Q: What does LDA give for wurtzite GaN doped with 16.7% Sc on the cation sites ((0001) film at +2% biaxial strain, one quasi-random Ga40Sc8N48 cell) (remark: not checked against measurements)?
A: The thickness-mode electromechanical coupling coefficient kt² is 9.0 %.

Q: What does r²SCAN+rVV10 give for Mg/Ti co-substituted wurtzite GaN with cation-site fractions of 8.33% Mg and 8.33% Ti ((0001) film at 0% biaxial strain, one quasi-random Ga40Mg4Ti4N48 cell) (remark: not checked against measurements)?
A: The thickness-mode electromechanical coupling coefficient kt² is 2.7 %.

Q: What does PBEsol give for Hf,C-codoped wurtzite Al<sub>0.67</sub>Sc<sub>0.33</sub>N with 4.17% of the cation sites occupied by Hf and 4.17% of the anion sites by C (stress-free, one quasi-random Al30Sc16Hf2C2N46 cell) (remark: the same calculation in r2SCAN+rVV10 missed its lab check)?
A: The thickness-mode electromechanical coupling coefficient kt² is 28.4 %.

Task: estimate the r²SCAN+rVV10 result for Zn/Hf co-substituted wurtzite AlN with cation-site fractions of 16.7% Zn and 16.7% Hf ((0001) film at -1% biaxial strain, one quasi-random Al32Zn8Hf8N48 cell) (remark: this method missed its lab check).
Answer: thickness-mode electromechanical coupling coefficient kt² 9.7 %